First-principles data

amorphous indium gallium oxide with an atomic In:Ga ratio of 2:1, O atom (bonded to 3 In and 1 Ga; 2.67 Å from the defect) at an O vacancy (charge 0; the missing O was bonded to 4 In; nearest metals In at 1.8 Å, In at 1.9 Å, In at 2.4 Å, In at 2.5 Å and Ga at 3.5 Å) by HSE06 on r²SCAN geometries (remark: such values missed their lab check; a learned potential made the glass) → ¹⁷O QCC (C_Q) 2.19 MHz
amorphous gallium zinc oxide with an atomic Ga:Zn ratio of 1:5, O atom (bonded to 1 Ga and 3 Zn; 3.49 Å from the defect) at interstitial H (charge -1; as H on metal; nearest metals Zn at 1.7 Å, Zn at 2.0 Å, Zn at 2.4 Å, Zn at 2.5 Å and Zn at 2.9 Å) by r2SCAN meta-GGA (remark: such values missed their lab check; a learned potential made the glass; usually not the lowest form at this charge) → ¹⁷O QCC (C_Q) -3.13 MHz, quadrupolar asymmetry parameter ηQ 0.61
amorphous indium gallium oxide with an atomic In:Ga ratio of 1:5, O atom (bonded to 3 Ga; 2.45 Å from the defect) at an O vacancy with two H 4.0 and 5.8 Å away (charge +2; as one H on metal and a hydroxyl; the missing O was bonded to 3 Ga; the metals nearest to the vacant site are Ga at 2.1 Å, Ga at 2.2 Å, Ga at 2.6 Å, Ga at 2.8 Å and Ga at 3.0 Å) by r2SCAN meta-GGA (remark: such values missed their lab check; a learned potential made the glass; includes a lasting rearrangement of the glass) → ¹⁷O QCC (C_Q) 5.54 MHz, quadrupolar asymmetry parameter ηQ 0.56
amorphous indium zinc oxide with an atomic In:Zn ratio of 1:2, O atom (bonded to 4 In at 2.13 to 2.27 Å), undefected host, quenched structure no. 3 by r²SCAN with semicore states (remark: such values missed their lab check; a learned potential made the glass) → ¹⁷O QCC (C_Q) 1.79 MHz
amorphous indium gallium oxide with an atomic In:Ga ratio of 1:1, O atom (bonded to 3 In; 2.53 Å from the defect) at an O vacancy holding two H (charge 0; as two H on metals; the missing O was bonded to 3 Ga; nearest metals Ga at 1.6 Å, Ga at 2.1 Å, Ga at 2.4 Å, In at 3.3 Å and Ga at 3.4 Å) by HSE06 on r²SCAN geometries (remark: such values missed their lab check; a learned potential made the glass; includes a lasting rearrangement of the glass) → ¹⁷O QCC (C_Q) 5.43 MHz
amorphous In-Ga-Zn oxide (In:Ga:Zn = 1:4:1), O atom (bonded to 2 Ga and 1 Zn; 3.65 Å from the defect) at interstitial H (charge -1; as a hydroxyl; nearest metals Zn at 2.7 Å, In at 2.7 Å, In at 3.1 Å, Zn at 3.2 Å and Ga at 3.3 Å) by r2SCAN meta-GGA (remark: such values missed their lab check; a learned potential made the glass; metals trap two of the electrons, and in HSE06 such forms are almost never as stable as charge +1) → ¹⁷O QCC (C_Q) 4.73 MHz, quadrupolar asymmetry parameter ηQ 0.30
amorphous In-Ga-Zn oxide (In:Ga:Zn = 1:3:6), O atom (bonded to 1 In, 1 Ga and 2 Zn; 2.84 Å from the defect) at interstitial H (charge -1; as H on metal; nearest metals Zn at 1.7 Å, Zn at 1.7 Å, Ga at 2.9 Å, Zn at 3.1 Å and Ga at 3.4 Å) by r2SCAN meta-GGA (remark: such values missed their lab check; a learned potential made the glass; usually not the lowest form at this charge) → ¹⁷O QCC (C_Q) -2.68 MHz, quadrupolar asymmetry parameter ηQ 0.87
amorphous mixed oxide of indium, gallium and zinc in the atomic proportions 3:2:1, O atom (bonded to 2 In and 1 Ga at 1.82 to 2.16 Å), undefected host, quenched structure no. 6 by r²SCAN with semicore states (remark: such values missed their lab check; a learned potential made the glass) → ¹⁷O QCC (C_Q) 4.75 MHz
amorphous In-Ga-Zn oxide (In:Ga:Zn = 2:3:1), O atom (bonded to 1 In and 2 Ga at 1.85 to 2.08 Å), defect-free, quenched sample 3 by LAK on r²SCAN geometries (remark: such values missed their lab check; a learned potential made the glass) → ¹⁷O QCC (C_Q) 4.35 MHz
amorphous mixed oxide of indium, gallium and zinc in the atomic proportions 4:1:1, O atom (bonded to 2 In and 1 Ga; 2.61 Å from the defect) at an O vacancy with one H 2.5 Å away (charge -1; as H on metal; the missing O was bonded to 4 In; the metals nearest to the vacant site are In at 1.9 Å, In at 2.0 Å, In at 2.0 Å, In at 2.4 Å and In at 3.7 Å) by LAK on r²SCAN geometries (remark: such values missed their lab check; a learned potential made the glass; the structure isn't a minimum in HSE06; it may ionize in a larger cell; metals trap two of the electrons, and in HSE06 such forms are almost never as stable as charge +1; includes a lasting rearrangement of the glass) → ¹⁷O QCC (C_Q) 4.78 MHz
amorphous gallium zinc oxide with an atomic Ga:Zn ratio of 2:1, O atom (bonded to 2 Ga and 1 Zn; 3.89 Å from the defect) at interstitial H (charge +1; as a hydroxyl; nearest metals Ga at 2.4 Å, Ga at 2.6 Å, Zn at 2.6 Å, Ga at 2.6 Å and Zn at 3.2 Å) by HSE06 on r²SCAN geometries (remark: such values missed their lab check; a learned potential made the glass) → ¹⁷O QCC (C_Q) 4.56 MHz
amorphous In-Ga-Zn oxide (In:Ga:Zn = 3:1:1), O atom (bonded to 3 In and 1 Ga; 3.13 Å from the defect) at an O vacancy holding one H (charge -1; as H on metal; the missing O was bonded to 2 In and 2 Zn; nearest metals Zn at 1.7 Å, Zn at 1.9 Å, In at 2.4 Å, Zn at 2.5 Å and Ga at 3.2 Å) by HSE06 on r²SCAN geometries (remark: such values missed their lab check; a learned potential made the glass; it may ionize in a larger cell; metals trap two of the electrons, and in HSE06 such forms are almost never as stable as charge +1; includes a lasting rearrangement of the glass; the sign means little, as η is near 1) → ¹⁷O QCC (C_Q) 3.03 MHz